DFT results

r2SCAN meta-GGA gives Ta2TiC3 [Immm] an a of 3.130 Å, a b-axis length of 4.427 Å, a lattice constant c of 9.391 Å, a density ρ of 11.38 g/cm3, an average nearest-neighbor distance ⟨d_NN⟩ of 2.200 Å and a shortest interatomic distance of 2.199 Å.
r2SCAN meta-GGA gives Mn substituting for Fe in rhombohedral BiFeO3 [R3c] (1 in 6) a M_tot per cell of 1 μ_B and a maximum spin magnetic moment on a single atom of 3.746 μ_B.
MACE-MPA-0 (machine-learned potential) gives Hf3WO8 [Cmmm] (remark: without LO-TO splitting) a highest phonon wavenumber at q = 0 (without LO–TO splitting) of 709 cm^-1.
SevenNet-0 (machine-learned potential) gives the (100) surface of WMo [Cmmm] (6.3 Å film) a surface energy σ of 4.22 J/m².
DFT (PBEsol) predicts that a neutral v_Ba center in BaIPSr [R3m] (periodic cell with 28 atoms) has a mean outward relaxation of the nearest neighbours around the defect of 0.133 Å and a maximum host-atom displacement of 0.143 Å.
DFT (PBEsol) gives the (001) surface of epsilon-FeSi-type NiSi (4.5 Å thick film) a WF of 4.80 eV. In experiments on NiSi (Pnma), the work function is 4.84 eV (approximate value).
DFT (PBEsol) gives CSi6Sn [Pm] an average volume per atom of 18.8 Å3/atom.
DFT-LDA gives C3Ta2Zr [P-3m1] a density of electronic states g(E) within roughly 0.2 eV on either side of the Fermi level of 0.293 states/eV per atom.
DFT (PBEsol) predicts that a vanadium atom occupying a Mo lattice site in MoO6Sr2Zn [I4/m] (1 in every 4 substituted) has a substitution energy of 0.94 eV.
r2SCAN meta-GGA gives an In_Sn center in a sheet of HfMoS6Sn (1 in every 4 substituted) (remark: doubtful: the moment doesn't fit the electron count, so bands are partly filled on this k-mesh) a M_tot per cell of 2.5 μ_B and a maximum spin magnetic moment on a single atom of 1.357 μ_B.
PBE0@PBE predicts that zinc-blende SiGe [F-43m] has a theoretical band gap E_g of 1.71 eV. Measurements on Si0.5Ge0.5 (alloy, amorphous) find an optical gap of 1.43 eV (film, hydrogenated a-Si,Ge:H, about 50 at.% Ge, magnetron sputtered, Tauc plot).
DFT (PBEsol) gives the (11-20) surface of ScZnInO4 [R3m] (3.4 Å film) an electron affinity (EA) of 3.56 eV.